Within transition-state theory on HSE06-D3(BJ)//r²SCAN+rVV10, the reaction [C6H14Si]H* + RuO4 → [C6H14Si]ORuO2(OH)* at a full inhibitor layer of butyl(dimethylamino)dimethylsilane (bound by SiMe2(nBu)(NMe2) + H* → SiC6H15* + C2H7N; 2.1 per nm²), less one molecule per cell, on amorphous SiO2 film surface with an areal OH density of 4.1/nm² (10 Pa gas pressure, 1.45 nm² cell) (remark: not checked against measurements; one patch of a glass that a learned potential made; the slab has a lower form; with estimated vibrations) is found to have an Arrhenius E_a of the reaction from the adsorbed state at 250 °C of 1.02 eV, a common logarithm of the forward reaction rate coefficient (per second, from the adsorbed state) at 250 °C of 2.2, a log10(k_rev/s⁻¹) at 250 °C of -8.7 and a log10 of the fraction of impinging molecules that react at 250 °C of -8.7. The reaction [C6H5S]* + MoCl5 → Cl* + [C6H5S]MoCl4 at a full inhibitor layer of benzenethiol (bound by PhSH + OH* → C6H5S* + H2O; 2.7 per nm²) on amorphous Al2O3 film surface with an areal OH density of 7.2/nm² (10 Pa gas pressure, 1.11 nm² cell) was studied in transition-state theory on r²SCAN+rVV10 (remark: not checked against measurements; a higher saddle may lie on the way; a lower path may exist; from a constrained structure, not a true saddle; one patch of a glass that a learned potential made; the slab has a lower form; the top may be a constrained point on the way into the layer; with estimated vibrations), where its Arrhenius E_a of the reaction from the adsorbed state at 400 °C equals 1.07 eV, its log10(ν / s⁻¹) of the reaction out of the adsorbed state at 400 °C equals 15.0, its common logarithm of the forward reaction rate coefficient (per second, from the adsorbed state) at 400 °C equals 7.0 and its log10 of the fraction of impinging molecules that react at 400 °C equals -0.7. The reaction HfCp(NMe2)3 → C11H22HfN3* + H* (by C-H scission; HfCp(NMe2)3 = (cyclopentadienyl)tris(dimethylamido)hafnium) at a full inhibitor layer of ethanol (bound by EtOH → C2H5O* + ½ H2; 5.7 per nm²) on clean Ru(0001) surface (10 Pa gas pressure, 1.57 nm² cell) was studied in transition-state theory on optB88-vdW//r²SCAN+rVV10 (remark: not checked against measurements; an unconfirmed saddle; the inhibitors move aside, over an unknown barrier; with estimated vibrations), where its Arrhenius E_a of the reaction from the adsorbed state at 250 °C equals 1.56 eV, its common logarithm of the forward reaction rate coefficient (per second, from the adsorbed state) at 250 °C equals -6.7 and its log10 of the fraction of impinging molecules that react at 250 °C equals -19.0. The reaction Ta(NMe2)5 → C10H29N5Ta* + H* (by C-H scission; Ta(NMe2)5 = pentakis(dimethylamido)tantalum) at a full inhibitor layer of acetylacetone (enol) (bound by Hacac → C5H7O2* + ½ H2; 2.7 per nm²) on bare Cu(111) (1.48 nm² cell, gas at 10 Pa) was studied in transition-state theory on optB88-vdW//r²SCAN+rVV10 (remark: not checked against measurements; an unconfirmed saddle; the inhibitors move aside, over an unknown barrier; with estimated vibrations), where its Arrhenius E_a of the reaction from the adsorbed state at 250 °C equals 1.24 eV, its common logarithm of the forward reaction rate coefficient (per second, from the adsorbed state) at 250 °C equals 2.1 and its log10 of the fraction of impinging molecules that react at 250 °C equals -10.1. Within transition-state theory on r²SCAN+rVV10, the reaction WF6 → WF5* + F* at a full inhibitor layer of acetic acid (bound by AcOH + NH2* → C2H3O2* + NH3; 4.3 per nm²) on amorphous Si3N4 with 4.3 NH2 and 4.3 NH per nm² (1.16 nm² cell, gas at 10 Pa) (remark: not checked against measurements; its edge-sharing tetrahedra may be unusually reactive; one patch of a glass that a learned potential made; the slab has a lower form; with estimated vibrations) is found to have an Arrhenius E_a of the reaction from the adsorbed state at 400 °C of 0.29 eV, a log10(ν / s⁻¹) of the reaction out of the adsorbed state at 400 °C of 11.8, a common logarithm of the forward reaction rate coefficient (per second, from the adsorbed state) at 400 °C of 9.6, a log10(k_rev/s⁻¹) at 400 °C of 6.6 and a log10 of the forward rate per site in s⁻¹ at 400 °C, ignoring the reverse reaction of 0.9. The reaction AlMe3 → C3H8Al* + H* (by C-H scission; AlMe3 = trimethylaluminium) at a full inhibitor layer of butanethiol (bound by BuSH → C4H9* + S* + ½ H2; 2.7 per nm²) on clean W(110) surface (10 Pa gas pressure, 1.48 nm² cell) was studied in transition-state theory on r²SCAN+rVV10 (remark: not checked against measurements; the inhibitors move aside, over an unknown barrier; with estimated vibrations), where its Arrhenius E_a of the reaction from the adsorbed state at 250 °C equals 1.26 eV, its log10(ν / s⁻¹) of the reaction out of the adsorbed state at 250 °C equals 13.1, its common logarithm of the forward reaction rate coefficient (per second, from the adsorbed state) at 250 °C equals 0.9, its log10(k_rev/s⁻¹) at 250 °C equals -3.2 and its log10 of the fraction of impinging molecules that react at 250 °C equals -9.0. Within transition-state theory on HSE06-D3(BJ)//r²SCAN+rVV10, the reaction O-[C3H9Si]* + Ti(NMe2)4 → O-Ti(NMe2)3* + [C3H9Si]NMe2 (Ti(NMe2)4 = tetrakis(dimethylamido)titanium) at a full inhibitor layer of (dimethylamino)trimethylsilane (bound by SiMe3(NMe2) + H* → SiC3H9* + C2H7N; 3.4 per nm²) on amorphous TiO2 with 4.1 OH per nm² (1.46 nm² cell, gas at 10 Pa) (remark: not checked against measurements; an unconfirmed saddle; one patch of a glass that a learned potential made; with estimated vibrations) is found to have an Arrhenius E_a of the reaction from the adsorbed state at 250 °C of 2.46 eV, a common logarithm of the forward reaction rate coefficient (per second, from the adsorbed state) at 250 °C of -16.1, a log10(k_rev/s⁻¹) at 250 °C of 0.9 and a log10 of the fraction of impinging molecules that react at 250 °C of -29.2. The reaction [C5H7O2]* + Mo(C6H6)2 → [C5H7O2]Mo(C6H6)* + C6H6 at a full inhibitor layer of acetylacetone (enol) (bound by Hacac → C5H7O2* + ½ H2; 3.4 per nm²) on clean (100)-oriented TiN surface (10 Pa gas pressure, 1.78 nm² cell) was studied in transition-state theory on rev-vdW-DF2//r²SCAN+rVV10 (remark: not checked against measurements; a higher saddle may lie on the way; a spectator ligand has slipped on or left its metal; an unconfirmed saddle; its electronic state is in doubt; with estimated vibrations), where its Arrhenius E_a of the reaction from the adsorbed state at 250 °C equals 4.04 eV and its common logarithm of the forward reaction rate coefficient (per second, from the adsorbed state) at 250 °C equals -26.2. The reaction [C6H5N]H* + AlEt3 → [C6H5N]AlEt2* + C2H6 (AlEt3 = triethylaluminium) at a full inhibitor layer of aniline (bound by aniline → C6H6N* + ½ H2; 2.6 per nm²) on clean Mo(110) surface (10 Pa gas pressure, 1.54 nm² cell) was studied in transition-state theory on rev-vdW-DF2//r²SCAN+rVV10 (remark: not checked against measurements; with estimated vibrations), where its Arrhenius E_a of the reaction from the adsorbed state at 250 °C equals 1.11 eV, its common logarithm of the forward reaction rate coefficient (per second, from the adsorbed state) at 250 °C equals 2.4, its log10(k_rev/s⁻¹) at 250 °C equals -1.6, its Arrhenius-form activation energy for release of the gaseous product from the surface at 250 °C equals 0.30 eV, its log10 of the desorption rate constant of the gaseous product in s⁻¹ at 250 °C equals 12.4 and its log10 of the fraction of impinging molecules that react at 250 °C equals -8.2. Within transition-state theory on r²SCAN+rVV10, the reaction Ru(tmm)(CO)3 → C7H5O3Ru* + H* (by C-H scission; Ru(tmm)(CO)3 = tricarbonyl(trimethylenemethane)ruthenium) at a full inhibitor layer of ethanol (bound by EtOH → C2H5O* + ½ H2; 5.4 per nm²) on bare Co(0001) (1.47 nm² cell, gas at 10 Pa) (remark: not checked against measurements; an unconfirmed saddle; the inhibitors move aside, over an unknown barrier; with estimated vibrations) is found to have an Arrhenius E_a of the reaction from the adsorbed state at 250 °C of 1.20 eV, a log10(ν / s⁻¹) of the reaction out of the adsorbed state at 250 °C of 12.2, a common logarithm of the forward reaction rate coefficient (per second, from the adsorbed state) at 250 °C of 0.7, a log10(k_rev/s⁻¹) at 250 °C of 11.7 and a log10 of the fraction of impinging molecules that react at 250 °C of -14.2. Within transition-state theory on rev-vdW-DF2//r²SCAN+rVV10, the reaction Hf(NMe2)4 → HfC8H24N4(H)* (in which the surface's O-H bond parts, with what it took from the surface in brackets; Hf(NMe2)4 = tetrakis(dimethylamido)hafnium) at a full inhibitor layer of chlorotrimethylsilane (bound by SiMe3Cl + H* → SiC3H9* + HCl; 2.5 per nm²) on amorphous HfO2 with 6.7 OH per nm² (1.19 nm² cell, gas at 10 Pa) (remark: not checked against measurements; one patch of a glass that a learned potential made; with estimated vibrations) is found to have an Arrhenius E_a of the reaction from the adsorbed state at 250 °C of 0.39 eV, a common logarithm of the forward reaction rate coefficient (per second, from the adsorbed state) at 250 °C of 7.1 and a log10 of the forward rate per site in s⁻¹ at 250 °C, ignoring the reverse reaction of -4.6. Within transition-state theory on r²SCAN+rVV10, the reaction [C6H5N]H* + Hf(NMe2)4 → [C6H5N]Hf(NMe2)3* + HNMe2 (Hf(NMe2)4 = tetrakis(dimethylamido)hafnium) at a full inhibitor layer of aniline (bound by aniline + OH* → C6H6N* + H2O; 3.9 per nm²) on amorphous Ta2O5 film surface with an areal OH density of 4.7/nm² (10 Pa gas pressure, 1.27 nm² cell) (remark: not checked against measurements; from a constrained structure, not a true saddle; one patch of a glass that a learned potential made; the slab has a lower form; with estimated vibrations) is found to have an Arrhenius E_a of the reaction from the adsorbed state at 250 °C of 1.47 eV, a log10(ν / s⁻¹) of the reaction out of the adsorbed state at 250 °C of 8.5, a common logarithm of the forward reaction rate coefficient (per second, from the adsorbed state) at 250 °C of -5.8 and a log10 of the fraction of impinging molecules that react at 250 °C of -18.7. Within transition-state theory on rev-vdW-DF2//r²SCAN+rVV10, the reaction C4H9O2* + H2 → C4H10O2 + H* at a full inhibitor layer of butanal (bound by butanal + H* → C4H9O*; 3.0 per nm²) on hydroxylated monoclinic ZrO2(-111), with 4.5 bridging OH per nm² (1.33 nm² cell, gas at 10 Pa) (remark: r2SCAN+rVV10 missed its lab check on layers' densities and losses; the reference surface relaxed to a lower form) is found to have an Arrhenius E_a of the reaction from the adsorbed state at 250 °C of 1.28 eV, a common logarithm of the forward reaction rate coefficient (per second, from the adsorbed state) at 250 °C of -1.5, a log10(k_rev/s⁻¹) at 250 °C of 11.8, an Arrhenius-form activation energy for release of the gaseous product from the surface at 250 °C of 1.36 eV, a log10 of the desorption rate constant of the gaseous product in s⁻¹ at 250 °C of 5.2 and a log10 of the fraction of impinging molecules that react at 250 °C of -21.5.